DFT results

crystal & space group & theory & mean free-carrier plasma frequency ω_pl [eV] & measured \\
\hline
ScAu3 & Pmmn & r²SCAN, from the Fermi surface & 4.80 & - \\
Mo3B2 & P4/mbm & r²SCAN, from the Fermi surface & 5.69 & - \\
YAl3Ge3 & P63/mmc & r²SCAN, from the Fermi surface & 1.96 & - \\
MgNi2Sb & Fm-3m & r²SCAN+rVV10, from the Fermi surface & 5.84 & - \\
Ca3Al & Pm-3m & r²SCAN, from the Fermi surface & 2.83 & - \\
ScZr2Ni & Cmcm & r²SCAN, from the Fermi surface & 2.82 & - \\
GaTa4Te4Se4 & F-43m & r²SCAN, from the Fermi surface & 0.55 & - \\
Au3Al & Pmmn & r²SCAN, from the Fermi surface & 7.53 & - \\
SrSi2 & P6/mmm & r²SCAN, from the Fermi surface & 5.94 & - \\
CaNb2Tc3 & P4/mmm & r²SCAN, from the Fermi surface & 5.21 & - \\
BaAuZn & P63/mmc & r²SCAN, from the Fermi surface & 4.80 & - \\
NbSe3 & P21/m & r²SCAN+rVV10, from the Fermi surface & 1.74 & plasma energy 1.15 eV (along chain direction) \\